Computed values

[G₀W₀@r²SCAN + r²SCAN+rVV10 relaxation energies] monoclinic As₂Se₃ in No. 14, Hf dopant on an As site, site 4e (3 × Se, mean bond length 2.42 Å) (remark: spin-orbit coupling matters here, and is left out; less sure for a partly filled d or f shell; not converged with the cell's size; not checked against measurements): transition level ε(+1/0) measured from the VBM = 1.46 eV